Computed values

r²SCAN gives a Zn atom (neighbours O at 1.91, 1.95 and 2.00 Å; H at 1.69 Å; nearest metal Zn at 3.02 Å; 1.69 Å from the defect) at an O vacancy holding one H (charge -1; as H on metal; the missing O was bonded to 2 In and 2 Zn; nearest metals Zn at 1.7 Å, Zn at 1.9 Å, In at 2.7 Å, In at 2.7 Å and Ga at 3.2 Å) in amorphous InGaZnO4 (cooled at 270 K/ps) (remark: not checked against measurements; a learned potential made the glass; metals trap two of the electrons, and in HSE06 such forms are almost never as stable as charge +1; includes a lasting rearrangement of the glass; without the cell's charged background, about 0.2 eV higher per unit of positive charge; with the core hole its sign may differ) an initial-state Zn 1s core-level shift (CLS) from the mean Zn binding energy in the defect-free film of 0.45 eV and a defect-induced initial-state shift in the Zn 1s binding energy of the same atom of 0.98 eV.